First-principles data

Calculations on the (0001) surface of Li2NbO3 (space group R-3c) with r2SCAN yield a surface energy γ of 1.20 J/m^2.
With r2SCAN+D4, we obtain for the (001) surface of I-Cu2WS4 (space group I-42m) a surface energy γ of 0.15 J/m^2.
With r2SCAN+rVV10, we obtain for the (110) cubic BiCdNa surface (space group F-43m, No. 216) a surface energy γ of 0.53 J/m^2.
Calculations on the (20-21) surface of ScMo2N3 (space group P63/mmc) with r2SCAN yield a surface energy γ of 1.43 J/m^2.
With r2SCAN+rVV10, we obtain for a (211) slab of cubic strontium telluride (SrTe) (space group I-43m, No. 217) a surface energy γ of 0.48 J/m^2.
With r2SCAN+rVV10, we obtain for the (011) surface of Mg2(BO3)(OH) (space group Pnma) a surface energy γ of 1.12 J/m^2.
With r2SCAN+D4, we obtain for the (01-15) rhombohedral As2PoTe2 surface (space group R-3m, No. 166) (remark: perhaps lowered by a distortion) a surface energy γ of 0.26 J/m^2.
Calculations on the (10-11) surface of Hf2TaC2N (space group P63/mmc) with r2SCAN yield a surface energy γ of 2.85 J/m^2.
Calculations on the (023) surface of Ta3BN (space group Cmcm) with r2SCAN yield a surface energy γ of 2.75 J/m^2.
With r2SCAN+U, we obtain for the (112) surface of Cs3MnCl5 (space group I4/mcm) a surface energy γ of 0.18 J/m^2.
Calculations on the (110) cubic Fe3CuO6 surface (space group Ia-3, No. 206) with r2SCAN+U (remark: may be polar) yield a surface energy γ of 1.23 J/m^2.
With r2SCAN, we obtain for the (10-2) monoclinic AlPt2Li surface (space group P2_1, No. 4) a surface energy γ of 1.38 J/m^2.
Calculations on the (21-31) rhombohedral NiCo3Ta2 surface (space group R-3m, No. 166) with r2SCAN yield a surface energy γ of 2.87 J/m^2.
Calculations on the (11-20) trigonal AlGaZnAs2S surface (space group P3m1, No. 156) with r2SCAN yield a surface energy γ of 0.67 J/m^2.
Calculations on the (01-12) rhombohedral IrCo3Zn2S8 surface (space group R-3m, No. 166) (treated as non-magnetic) with r2SCAN (remark: may be polar) yield a surface energy γ of 1.07 J/m^2.
With r2SCAN, we obtain for the (120) surface of Li2RuNbO6 (space group P2/c) a surface energy γ of 0.83 J/m^2.